Simulation summary

Ag on Ge's site in α-quartz GeO2 [P3121] was studied in DD-RSH-CAM (remark: not converged with the cell's size; less sure for a partly filled d or f shell; the carriers may be the host's own; a charge may not be stable; the host's gap may be too wide), where its trap level Et − Ev (4+/3+) equals 1.60 eV and its trap depth Ec − Et (4+/3+) equals 6.78 eV.
Within DFT-r2SCAN, a Zn atom (bonded to 4 O; 2.93 Å from the defect) at an O vacancy holding one H (charge -1; as H on metal; the missing O was bonded to 1 In and 3 Zn; nearest metals Zn at 1.9 Å, Zn at 2.1 Å, Zn at 2.1 Å, In at 2.2 Å and Zn at 3.1 Å) in amorphous In-Zn mixed oxide with a molar In-to-Zn ratio of 1:3 (remark: not checked against measurements; a learned potential made the glass; it may ionize in a larger cell; metals trap two of the electrons, and in HSE06 such forms are almost never as stable as charge +1; without the cell's charged background, about 0.2 eV higher per unit of positive charge; with the core hole its sign may differ) is found to have an initial-state Zn 1s binding energy relative to the average for zinc in the defect-free film of -0.33 eV and a Zn 1s binding energy shift without final-state effects, relative to the same atom in the absence of the defect of -0.16 eV.
the reaction CHCHCCHCH* + O* → CHCHCCHC* + OH* on Rh(100) was studied in rev-vdW-DF2 (remark: this method missed its lab check), where its transition-state energy relative to the separately adsorbed reactants equals 0.76 eV.
Within optB86b-vdW on r2SCAN geometries, vacancy-assisted silicon migration in MoP (molybdenum phosphide) [P6̄m2] (substituting for P, as a complex with a vacant P site) (remark: not checked against measurements) is found to have an impurity–vacancy binding energy (positive if attractive) of -0.02 eV.
A carbon–lanthanum defect pair (CO–LaHf) in baddeleyite-type HfO₂ (charge -2, spin 1/2, on the O site with 4 Hf at a mean 2.20 Å, about C1 symmetry, nucleus: Hf with 6 O at 2.09 to 2.26 Å and 1 C at 2.20 Å, 2.2 Å from the atom with the most spin) was studied in r2SCAN on HSE06 geometries (remark: the isotropic part lacks core polarization), where its isotropic component of the ¹⁷⁷Hf hyperfine tensor equals -27.4 MHz and its ¹⁷⁷Hf dipolar HFC A_dip (A∥ = A_iso + 2A_dip) equals 0.85 MHz.
Within LC-ωPBE-D3(BJ)/SMD//B3LYP-D4, aqueous Si-Si bond cleavage of SiH(OH)-Si by water with H₃PO₄ assisting, ten-atom silicon cage capped with H, edge site, as on the (100) face (cluster model) (microsolvated by 3 extra waters, 1 mol/L etchant, direct reaction without forming an adduct, not the most favorable path found) (remark: this method missed its lab check) is found to have a free energy of activation ΔG_act (25 °C, max. rise from reactants or any prior minimum) of 115.6 kJ/mol.
a Ga dangling bond back-bonded to three N atoms near the SiO₂/GaN(11̄00) interface (0.7 Å into the GaN from interface 2, total charge 0, reaction: Ga• + H2O → Ga-OH + H) was studied in DFT-r2SCAN (remark: one path at one site in one model; a doubtful saddle; no saddle lies above both ends; not checked against measurements), where its ETS relative to neutral DB + H₂O(g) equals 1.25 eV.
Within ωB97M-V/SMD//B3LYP-D4, the first transition state in the aqueous cleavage of the Si-H bond of Si(SiH3)(OH)2-H (a cluster model of silicon) by water (helped by NH3) (3 further explicit waters, etchant at 1 mol/L, associative path; at this point: Si-O forms and H transfer) is found to have a Si-H WBO (bond to leaving group) of 0.86, an IAO partial charge of the central Si of 1.21 e, an intrinsic atomic orbital (IAO) charge of the departing hydrogen of -0.21 e and a Si-O Wiberg bond order (forming bond) of 0.34.
Interstitial molybdenum (Moᵢ) in BiSbTe₃ [P2/m] (atomically ordered alloy) was studied in DD-RSH-CAM (remark: an unsure finite-size correction; a lower state may be missing; spin-orbit coupling matters here, and is left out; less sure for a partly filled d or f shell; this method missed its lab check), where its trap level Et − Ev (3+/2+) equals 0.43 eV and its trap depth Ec − Et (3+/2+) equals 0.04 eV.
An O atom (bonded to 3 In; 2.81 Å from the defect) at an O vacancy holding one H (charge +1; as H on metal; the missing O was bonded to 3 In and 1 Zn; nearest metals In at 2.0 Å, Zn at 2.0 Å, In at 2.3 Å, In at 2.4 Å and Ga at 3.2 Å) in amorphous 2:1:1 indium-gallium-zinc oxide was studied in DFT-r2SCAN (remark: not checked against measurements; a learned potential made the glass; without the cell's charged background, about 0.2 eV higher per unit of positive charge; with the core hole its sign may differ), where its initial-state O 1s binding energy relative to the average for oxygen in the defect-free film equals -0.29 eV and its O 1s binding energy shift without final-state effects, relative to the same atom in the absence of the defect equals 0.31 eV.
Within PBE0-D3(BJ)//ωB97X-D3(BJ), the gas-phase dissociative ionization e⁻ + TiCl4(thf) → TiCl3(thf) + Cl⁺ + 2 e⁻ (thf: tetrahydrofuran) (remark: not checked against measurements) is found to have a thermochemical reaction threshold ΔE(0 K) of 16.02 eV.
Within harmonic transition-state theory on r2SCAN+rVV10//rev-vdW-DF2, 1-dimethylamino-2-propoxide (dmap*) + H₂O₂* → 1-dimethylamino-2-propanol (Hdmap*) + OOH* on Cu(111) (Hdmap: 1-dimethylamino-2-propanol, dmap: 1-dimethylamino-2-propoxide) (remark: the same calculation in rev-vdW-DF2 missed its lab check on barriers) is found to have a lg(kf/s⁻¹) at 200 °C, site-normalised, unit coverages of 10.0, a lg(kf/s⁻¹) at 300 °C, site-normalised, unit coverages of 10.6, a lg(kf/s⁻¹) at 400 °C, site-normalised, unit coverages of 11.0 and a log₁₀(k_−1/s⁻¹), reverse step, per site with θ = 1 for each reacting adsorbate, T = 300 °C of 13.1.
Within r2SCAN+rVV10 on rescaled rev-vdW-DF2 geometries, substitutional Zr at the Ti site 1.3 Å below the Al-terminated γ-TiAl(110) surface (indexed on the four-atom unit cell) (remark: the same calculation in rev-vdW-DF2 missed its lab check on pure metals; the slab may have a lower magnetic state) is found to have an E_sub (Zr replacing Ti, solid Zr and Ti as references) of 0.02 eV and a solute segregation energy (zero at the corresponding site 4.2 Å deep, negative where this site is more stable) of -0.09 eV.
Within RPBE on rescaled r2SCAN geometries, bromine hopping between interstitial positions in Ti₂N (titanium nitride) [P4₂/mnm] (remark: not checked against measurements; the small cell strains the saddle, raising its energy) is found to have a classical energy barrier to three-dimensional migration (no ZPE) of 2.15 eV and an energy barrier to diffusion in 3D with zero-point vibrational energy from r2SCAN of 2.14 eV.
An unsupported (0001) film with a thickness of 0.93 nm, made of Ti [P6₃/mmc] (4-atomic-layer-thick film) was studied in DFT-r2SCAN (remark: the relaxation wasn't fully converged; magnetic here, unlike the bulk, perhaps spuriously), where its relaxed interlayer spacing d_1,2 (layers numbered from the top) equals 2.186 angstrom, its relaxed interlayer spacing d_2,3 (layers numbered from the top) equals 2.475 angstrom and its relaxed interlayer spacing d_3,4 (layers numbered from the top) equals 2.186 angstrom.
Within DFT-r2SCAN, O substituting for Si at the (111) coherent twin boundary in Si [Fd3̄m] (defect charge of 0) is found to have a Bader charge on O at the site closest to the fault plane of -1.70 e, a distance between oxygen and its closest atom, for O on the site nearest the fault plane of 1.692 angstrom, a Bader charge on O in the bulk-like region far from the fault of -1.71 e, a shortest bond length of O in the bulk-like region away from the fault of 1.687 angstrom and a ΔV_rel at a site remote from the fault plane of -12.1 Å3.
tetragonal P42/nmc ZrO₂ with Zn and W substituting 6.25% and 6.25% of the cations, respectively (no applied stress, one SQS realization with cell contents Zr₂₈Zn₂W₂O₆₄) was studied in DFT-r2SCAN (remark: not checked against measurements), where its calculated band gap (counting any defect levels) equals 3.3 eV.
Co on Ga's site in β-Ga2O3 [C2/m] (on the Ga site with 6 O neighbours at a mean 2.00 Å, net spin 1 μB at charge +1 and 0 μB at charge 0) was studied in DD-r2SCAN (remark: the spin is unsure; a lower electronic state was found; the host also self-traps holes; such barriers missed their lab check, and real ones can be far lower), where its classical hole capture barrier at charge 0 from the configuration coordinate diagram equals 0.20 eV and its Marcus barrier for hole capture in charge state 0 equals 0.17 eV.
the gas-phase protolysis Co(acac)2 + (CH3)3CNH2 → Co((CH3)3CNH)(acac) + Hacac (Hacac: acetylacetone (enol), acac: acetylacetonate) was studied in ωB97M-V//ωB97X-D3(BJ) (remark: this method missed its lab check on transition metals' reaction enthalpies), where its enthalpy of reaction at 298 K equals 151.3 kJ/mol, its ΔGr at 1 bar and 100 °C equals 141.0 kJ/mol, its ΔGr at 1 bar and 200 °C equals 138.8 kJ/mol, its ΔGr at 1 bar and 300 °C equals 136.7 kJ/mol and its ΔGr at 1 bar and 400 °C equals 134.6 kJ/mol.
Within DFT-r2SCAN, an O vacancy with added H near the interface of amorphous Al2O3 on amorphous SiO2 (5.2 Å into the amorphous Al2O3 from interface 1) (remark: one site in one model; includes a wider rearrangement of the stack; a lower structure may be missing; the passivant doesn't stay bonded at the defect; its depth differs with its charge; not checked against measurements) is found to have an energy released on binding a free H atom, with the Fermi level at the valence-band maximum of amorphous Al₂O₃ of 5.11 eV and an E_bind of H (isolated-atom reference, positive = stable against loss of the atom), EF at mid-gap of amorphous Al₂O₃ of 2.93 eV.
Within DFT-r2SCAN, one S atom captured by the Al monovacancy in AuAl₂ intermetallic [Fm3̄m] (S adjacent to 4 Au and 6 Al) is found to have a S LVM energy (lowest of 3 modes, fixed host) of 21 meV, a second-lowest of the three local vibrational mode energies of S (host atoms fixed) of 21 meV and a highest S vibrational frequency ħω in the rigid-lattice approximation of 21 meV.
the aqueous complexation reaction [In(H₂O)₆]³⁺ + C₃H₆NO₂⁻ = [In(C₃H₇NO₂)(OH)(H₂O)₄]²⁺ + H₂O (ligand, in any protonation state: L-alaninate) was studied in DLPNO-CCSD(T)/CBS//B3LYP-D4 plus ωB97M-V/SMD solvation with no outer waters (remark: the same calculation in ωB97M-V/SMD missed its lab check; the method's mean absolute error on like measurements is 9.5 log units), where its log K for binding at 25 °C equals 19.7.
Within LAK with a full core hole on r2SCAN geometries, an O atom (neighbours Zn at 1.90 Å (which has 3 O), Zn at 1.92 Å (3 O), Zn at 1.97 Å (4 O), Zn at 2.08 Å (4 O); 2.61 Å from the defect) at an O vacancy (charge +2; the missing O was bonded to 1 Ga and 3 Zn; nearest metals Zn at 2.3 Å, Zn at 2.4 Å, Ga at 2.7 Å, Zn at 2.7 Å and Zn at 3.2 Å) in amorphous Ga-Zn mixed oxide with a molar Ga-to-Zn ratio of 1:5 (broadened by 1 eV, energy scale aligned to the experimental peak of ZnO) (remark: not checked against measurements; a learned potential made the glass) is found to have an O K-edge σ_abs at peak 1 of 2 of 1.39 Mb and an O K-edge XAS peak cross-section (peak 2 of 2) of 0.42 Mb.
A substitutional cobalt impurity at the aluminum site (CoAl) in rhombohedral perovskite LaAlO₃ (M_tot = 2 μ_B at q = 0, M_tot = 3 μ_B at q = -1, metastable state at q = 0) was studied in DD-r2SCAN (remark: a lower electronic state was found; such values missed their lab check), where its photon energy of vertical emission on electron capture at charge 0, if radiative equals 2.65 eV, its vertical electron photoionization energy of the defect in charge state -1 equals 5.11 eV, its vertical optical emission energy, defect to valence band, charge -1 before capture equals 1.14 eV and its vertical absorption energy for exciting a valence band electron to the defect at charge 0 equals 3.59 eV.
the gas-phase oxidative addition WCp2 + SiH2Cl2 → W(SiH2Cl)Cp2Cl was studied in transition-state theory with Eckart tunneling on r2SCAN-D4//ωB97X-D3(BJ) (remark: the same calculation in ωB97M-V missed its lab check on rates; needs a change of spin, so may be far slower; overstated, as the saddle lies below the reactants; may be far slower at low pressure; strong spin-orbit coupling is left out), where its decadic logarithm of the infinite-pressure rate coefficient in cm³ s⁻¹ molecule⁻¹ for the triplet route at 100 °C equals -15.2, its decadic logarithm of the infinite-pressure rate coefficient in cm³ s⁻¹ molecule⁻¹ for the triplet route at 200 °C equals -15.2, its decadic logarithm of the infinite-pressure rate coefficient in cm³ s⁻¹ molecule⁻¹ for the triplet route at 300 °C equals -15.1 and its decadic logarithm of the infinite-pressure rate coefficient in cm³ s⁻¹ molecule⁻¹ for the triplet route at 400 °C equals -15.0.
An N atom (bonded to H, C and Si, and to Zr of the surface) of intact adsorbed SiH2(NHtBu)2 on bare monoclinic-phase ZrO₂ (1̄11) substrate (adsorbed at an areal density of 0.75/nm²) was studied in r2SCAN on r2SCAN+rVV10 geometries, where its Bader charge on N in the ground state equals -1.56 e, its Bader charge on N in the core-hole state, including the charge of the hole equals -1.38 e and its Bader electrons gained by the adsorbate upon core-hole creation (overestimates the charge transfer) equals 0.21.
Within r2SCAN+rVV10//rev-vdW-DF2, AlH(N(CH3)2) adsorbed on Al/Cu-terminated η2-CuAl(001) (axes b < c < a) (remark: the same calculation in rev-vdW-DF2 missed its lab check) is found to have a formation energy referenced to solid Al and gas-phase CH₄, NH₃ and H₂ of 0.39 eV.
A substitutional gold impurity at the lithium site (AuLi) in ferroelectric LiTaO₃ [R3c] was studied in r2SCAN with HSE06 band edges (remark: spin-orbit coupling matters here, and is left out; less sure for a partly filled d or f shell; the host's gap is unsure), where its trap level Et − Ev (2+/0) equals 2.25 eV and its trap depth Ec − Et (2+/0) equals 3.19 eV.
Within PBEsol ΔSCF on r2SCAN geometries, an arsenic–beryllium defect pair (AsB–BeB) in cubic BAs (charge +1, atom: Be with 4 As at 2.12 to 2.13 Å, part of the defect) (remark: such values missed their lab check, which had only other elements; one k-point can split like atoms by about 0.3 eV) is found to have a ΔEB(Be 1s) relative to Be_B (q = -1) of 0.89 eV.
A Cl atom (bonded to Al and 2 Ru of the surface) of reacted TaCl5 (split into Cl4Ta (on Al and Ru) and Cl (on Al and Ru)) on bare RuAl(110) (coverage 1.00 per nm²) was studied in PBEsol ΔSCF on r2SCAN+rVV10 geometries (remark: not checked against measurements; other products may be lower), where its ΔEB(Cl 2p3/2) + Φ(adsorbate-free surface), relative to the average over 5 Cl bonded to Ta in gaseous TaCl₅ equals -2.17 eV.
Within PBEsol on r2SCAN geometries, a substitutional sodium impurity at the aluminum site (NaAl) in NbAl₃ intermetallic [I4/mmm] (most stable of the symmetry-inequivalent sites, chemical-potential limits from the pure elements or the onset of spontaneous vacancies, other compounds neglected) (remark: not checked against measurements) is found to have a heat of solution of bulk sodium at the Nb-rich limit of 2.01 eV and a heat of solution of bulk sodium at the Al-rich limit of 2.57 eV.
Within r2SCAN+rVV10 on rescaled PBEsol geometries, the W impurity on the (0001) surface of Ru [P6₃/mmc] (unreconstructed vicinal (011̄9) surface, close-packed A-type step (square microfacet), alternating A and B steps, average terrace width 10.5 Å, one W per 8.1 Å of step length, relative to W substituting for a surface-layer Ru atom at the terrace center) (remark: not checked against measurements) is found to have a relative energy of the solute on a step-edge Ru lattice site of 0.25 eV, a site energy for substitution of a top-layer Ru atom at the foot of the step of -0.27 eV, a site energy as a step-attached adatom (extra Ru atom referenced to the bulk) of 0.52 eV and a site energy of the solute adsorbed on the terrace, with a bulk reservoir for the extra ruthenium atom of 1.92 eV.